With G0W0@ωB97X-D3(BJ)//ωB97X-D3(BJ), we obtain for gaseous GeH3(OSiMe3) (name: (trimethylsiloxy)germane) (remark: not checked against measurements) a negative of the energy of occupied level 12 relative to vacuum, counted from the highest, degenerate levels grouped of 22.1 eV, a negative of the energy of occupied level 13 relative to vacuum, counted from the highest, degenerate levels grouped of 22.9 eV and a negative of the energy of occupied level 14 relative to vacuum, counted from the highest, degenerate levels grouped of 29.6 eV.
With RPBE//r2SCAN+rVV10, we obtain for the reaction OH(surface) + HF(g) → F(surface) + H2O(g) on Ge(100)-(2×1), with one OH and one H on each dimer, and every OH on the same side of the row, after replacing 1.6 OH per nm² by F (1.28 nm² cell) (remark: r2SCAN+rVV10 missed its lab check on metals) an average reaction energy from zero to this coverage of -0.32 eV and an average reaction energy from 0.8 per nm² to this coverage of -0.31 eV.
With HSE06 hybrid DFT, we obtain for N_O-Si_Hf in ordered Hf₀.₅Zr₀.₅O₂ [Pc] (polar orthorhombic phase, Hf and Zr in alternate (001) planes, charge 0, spin 1/2, on the O site with 2 Hf and 1 Zr at a mean 2.11 Å, about C1 symmetry, nucleus: Si with 4 O at 1.68 to 1.98 Å and 1 N at 1.83 Å, part of the defect, 1.83 Å from the atom with the most spin) (remark: this charge is never the stable one) an atomic spin population (Voronoi partitioning) of -0.011 electrons, a site-projected net spin of s character (PAW sphere) of -0.005 electrons, a p-orbital spin population in the atom's PAW sphere of -0.008 electrons and an integrated d spin density inside the atomic PAW sphere of -0.001 electrons.
Calculations on the surface reaction NH* + O* → OH* + N* on the Al-terminated Ni₂Al₃(101̄1) surface with rev-vdW-DF2 (remark: this method missed its lab check; a much lower path may exist) yield an activation barrier from reactants adsorbed at infinite separation of 1.85 eV.
With HSE06 hybrid DFT, we obtain for the Cl-for-O substitution in amorphous In-Zn oxide with 1 In to every 3 Zn (on a fourfold-coordinated O site with Zn neighbors at 1.92, 1.96, 1.99 and 2.02 Å in the defect-free host) (remark: a learned potential made the glass; not checked against measurements; one site in one model) a Fermi level, counted upwards from the conduction band minimum, at which the ion takes two electrons and parts into a neutral O vacancy and a distant ion (charge +1) of 1.21 eV.
Calculations on an O atom (bonded to 2 In and 1 Ga; 3.66 Å from the defect) at an O vacancy (charge +2; the missing O was bonded to 1 In and 2 Ga; nearest metals Ga at 2.2 Å, Ga at 2.3 Å, In at 2.5 Å, Ga at 2.8 Å and Ga at 3.6 Å) in a-In-Ga-O (cation ratio In:Ga = 1:1) with r2SCAN meta-GGA (remark: not checked against measurements; a learned potential made the glass; without the cell's charged background, about 0.2 eV higher per unit of positive charge; with the core hole its sign may differ) yield an O 1s binding energy shift in the initial-state approximation, relative to the O mean in the pristine film of 0.55 eV and an initial-state ΔBE(O 1s) vs. the same atom without the defect of 0.75 eV.
With RPBE-D3//r2SCAN+rVV10, we obtain for XeF₂ on clean GaN(101̄0) (adsorbed without dissociation, 1.01/nm²) (remark: not checked against measurements; at best metastable, as a reacted form is lower in r2SCAN+rVV10) a ΔE_ads (negative means binding) of -0.83 eV.
With r2SCAN+rVV10 on rescaled PBEsol geometries, we obtain for cubic Ir(4 3 0) surface [Fm3̄m] (non-reconstructed, misoriented from the (110) plane) (remark: not checked against measurements) a γ_surf of 3.62 J m-2.
With r2SCAN+rVV10, we obtain for the etch step *Ge + *OH + HBr(g) → *Ge-Br + H2O(g) (HBr turning OH into H2O; once the site has reacted with 1 HBr) on bare rutile GeO2(110) (1.07 nm² cell) (remark: not checked against measurements; a better way to the gas may need less; sensitive to the slab's thickness) an overall activation barrier including desorption (largest uphill energy difference from any state to a later one) of 2.28 eV.
With DD-PBE0 on HSE06 geometries, we obtain for Al_Si-N_O in sinoite (Si₂N₂O) (0 charge state, S = 1, near-C1 symmetry) a combined contribution of all aluminum atoms to the net spin magnetisation of -0.01 electrons, a combined contribution of all nitrogen atoms to the net spin magnetisation of 1.99 electrons, a combined contribution of all oxygen atoms to the net spin magnetisation of 0.01 electrons and a combined contribution of all silicon atoms to the net spin magnetisation of 0.01 electrons.
Calculations on a C atom (in a molecule with no bond to the surface; bonded to H, 2 C and Hf; one of 5 alike) of intact adsorbed HfCp(NMe2)3 on Ru(0001), with a full layer of H in fcc hollows (coverage 0.99 per nm²) with r2SCAN ΔSCF on r2SCAN+rVV10 geometries (remark: not checked against measurements; at best metastable, as a reacted form is lower; the hole is probably overscreened in this small cell; a charge-transfer final state, so the main line may lie higher) yield a core-level C 1s binding-energy shift (relative to C bonded to H, 2 C and Hf in gaseous HfCp(NMe2)3, after adding the adsorbate-free surface's work function) of -0.31 eV and a final-state (screening) part of the C 1s shift (relative to C bonded to H, 2 C and Hf in gaseous HfCp(NMe2)3, after adding the adsorbate-free surface's work function) of -1.06 eV.
Calculations on polar orthorhombic (Pca21) HfO2 with La on 12.5% of the cation sites and compensating vacancies on 3.12% of the O sites, with the dopants filling adjacent cation planes in turn, normal to the polar phase's a axis (stress-free, Hf28La4O62 cell, single domain, axis 1 the long one and 3 along the polarization as counted from fluorite) with DFT-LDA (remark: not checked against measurements) yield an elastic stiffness C44 of 74 GPa, an elastic stiffness C55 of 74 GPa and an elastic stiffness C66 of 99 GPa.
With r2SCAN meta-GGA, we obtain for C_N-Ga_Al in AlN (most stable geometry for each charge state) (remark: not checked against measurements) a relaxation volume for q = -1, EF at the VBM of 6.1 Å3, a relaxation volume (charge state -1, electron reservoir at the CBM) of -0.6 Å3, a dE_f/dε_∥ ((001) biaxial strain, tension positive, charge state -1, EF = E_VBM) of -227 meV/% and a dE^f/dε under [100] uniaxial tension, charge state -1, EF = EV of -81 meV/%.
Calculations on an O atom (bonded to 1 Ga and 3 Zn; 3.59 Å from the defect) at an O vacancy (charge 0; the missing O was bonded to 2 Ga and 1 Zn; nearest metals Ga at 1.7 Å, Zn at 1.9 Å, Ga at 2.9 Å, Ga at 3.0 Å and Ga at 3.6 Å) in a-Ga-Zn-O (cation ratio Ga:Zn = 1:1) with LAK on r2SCAN geometries (remark: such values missed their lab check; a learned potential made the glass; includes a lasting rearrangement of the glass) yield a C_Q(¹⁷O) of -3.55 MHz.
Calculations on Cl on O's site next to Nb on Zr's site in monoclinic ZrO2 [P21/c] (in its lowest form at each charge) with DD-r2SCAN (remark: not checked against measurements) yield a V_rel (q = 0) of 1.5 Å3.
Calculations on an O atom (bonded to 1 In, 1 Ga and 1 Zn; 2.66 Å from the defect) at an O vacancy with one H 6.0 Å away (charge -1; as H on metal; the missing O was bonded to 1 In and 2 Ga; the metals nearest to the vacant site are In at 2.0 Å, Zn at 2.3 Å, Ga at 2.5 Å, Ga at 3.0 Å and In at 3.1 Å) in amorphous In-Ga-Zn-O (In:Ga:Zn = 2:3:1) with LAK on r2SCAN geometries (remark: such values missed their lab check; a learned potential made the glass; it may ionize in a larger cell; metals trap two of the electrons, and in HSE06 such forms are almost never as stable as charge +1) yield a C_Q(¹⁷O) of 3.93 MHz.
Calculations on H abstraction from NH₃* forming NH₂* and H* on Rh(211) functionalized with 1.7 acac per nm² (1.78 nm² cell, acac: acetylacetonate) with harmonic transition-state theory on r2SCAN+rVV10//rev-vdW-DF2 (remark: the same calculation in rev-vdW-DF2 missed its lab check on clean surfaces' barriers; any barrier to entering the layer is left out; the slab's lower magnetic state isn't used) yield a log10 of the reactive sticking coefficient at 300 °C, neglecting site blocking by the layer of 0.0.
Calculations on an O interstitial near the Al₂O₃/GaN(0001) interface (5.9 Å into the GaN from interface 1, the Ga face, (0001), of GaN against Al2O3, bonded to 4 Ga at charge +2, bonded to 3 Ga + 1 N at charge 0, Fermi level at the VBM of GaN, against O2 molecules) with r2SCAN meta-GGA (remark: one site in one model; includes a wider rearrangement of the stack; the defect moves or rebonds away from this site; not checked against measurements) yield a formation energy for a defect charge of +2 of -0.32 eV and a formation energy for a defect charge of +1 of 0.67 eV.
Calculations on Arᵢ migration in cubic ZrN [Fm3̄m] (in its equilibrium configuration Ar kicks out a host N atom and occupies its site) with r2SCAN meta-GGA (remark: not checked against measurements; the small cell strains the interstitial, raising its energy; the small cell strains the saddle, raising its energy) yield a migration energy for three-dimensional diffusion excluding zero-point energy of 1.73 eV and a 3D migration energy barrier Em with zero-point correction of 1.71 eV.
Calculations on the Feᵢ defect in GaAs (total spin moment of 4 μB in the +2 charge state and 3 μB in the +1 charge state, with a metastable structure in the +2 charge state) with HSE06 hybrid DFT yield a total mass-weighted distortion ΔQ (+2/+1) of 1.89 amu^½ Å and a largest single-atom relaxation between charge states +2 and +1 of 0.10 Å.
With rev-vdW-DF2, we obtain for (CH₃)₂NNH₂(ads) → N(CH₃)₂(ads) + NH₂(ads) on O-covered Mo(110), initial O coverage 10.7 atoms nm⁻² (surface cell area 1.12 nm²) (remark: this method missed its lab check on clean surfaces' barriers; the layer rearranges into a higher form than its reference, and a lower one may exist; the layer has a lower arrangement that the search missed) an activation energy from the adsorbed reactant of 0.74 eV.
Calculations on a Zn atom (bonded to 4 O; 2.70 Å from the defect) at an O vacancy holding two H (charge +2; as one H on metal and a hydroxyl; the missing O was bonded to 2 Ga and 1 Zn; nearest metals Ga at 1.7 Å, Zn at 2.0 Å, Ga at 2.5 Å, Zn at 2.9 Å and Ga at 3.1 Å) in amorphous Ga-Zn oxide (Ga:Zn = 2:1) with HSE06 on r2SCAN geometries (remark: such values missed their lab check; a learned potential made the glass; includes a lasting rearrangement of the glass) yield a ⁶⁷Zn NQCC (C_Q) of 21.9 MHz.
Calculations on vanadium (V, which isn't a vacancy) on Si's site next to interstitial H in 4H-SiC [P63mc] (4H polytype, charge 0, spin 1, on the quasi-cubic site of Si, about Cs symmetry, nucleus: Si with 4 C at 1.84 to 1.93 Å, 2.73 Å from the atom with the most spin, mean of 2 alike) with HSE06 hybrid DFT (remark: the isotropic part lacks core polarization) yield an eigenvalue of A(²⁹Si) closest to zero of -17.4 MHz, a ²⁹Si A-tensor principal component of second-largest magnitude of -18.1 MHz and a ²⁹Si principal hyperfine coupling constant of largest magnitude of -20.5 MHz.
Calculations on the recoil ejection of SiF(OH) from the surface of a-SiO₂ with free OH (reconstructed) + 0.7 HF nm⁻² (recoil group: whole SiF(OH), direction: outward normal, Si-O bonds to surface: 2, depth of group's Si below highest atom: 1.39 Å, cell: 1.45 nm², temperature: 0 K) with r2SCAN meta-GGA (remark: not checked against measurements; a learned potential made the glass) yield an energy to remove a neutral SiF(OH) fragment to infinity without any relaxation of 11.03 eV.